Silver incorporated on the molybdenum sublattice in 2H-moly disulfide (chemical potentials referenced to the elemental phases) was studied in HSE06 hybrid DFT (remark: a hybrid suits this metal reservoir poorly; not checked against measurements), where its formation energy with Fermi level in mid gap equals 7.22 eV, its most stable charge with Fermi level in mid gap equals -1 e, its formation energy with Fermi level at valence band top (charge 0) equals 7.40 eV, its formation energy with Fermi level at valence band top (charge -1) equals 7.94 eV and its formation energy with Fermi level at valence band top (charge -2) equals 9.09 eV.

Within rev-vdW-DF2, a single Ir adatom on Si(111), with one H on each top Si atom (including any reaction with the surface) (remark: the same calculation in r2SCAN+rVV10 missed its lab check; it reacts with the surface, and a lower structure may well be missing) is found to have a binding energy against the free atom (positive if bound) of 5.35 eV.

Within DFT (PBEsol), rs-Al0.67Sc0.33N doped with 4.17 cation% Be and 4.17 anion% O (cell and ions relaxed to zero stress, single Al30Sc16Be2N46O2 SQS cell) (remark: not checked against measurements) is found to have a lattice constant a of 4.209 Å.

Within HSE06 hybrid DFT, C on N's site in ScAl7N8 [Cm] (an ordered alloy, on the 4b site with 3 Al + 1 Sc neighbours at a mean 1.91 Å) (remark: the host's gap may be too narrow; not checked against measurements) is found to have a transition level above valence band (+4/+3) of 0.51 eV, a transition level below conduction band (+4/+3) of 4.87 eV, a transition level above valence band (+3/0) of 0.86 eV, a transition level below conduction band (+3/0) of 4.52 eV, a transition level above valence band (0/-1) of 2.43 eV and a transition level below conduction band (0/-1) of 2.95 eV.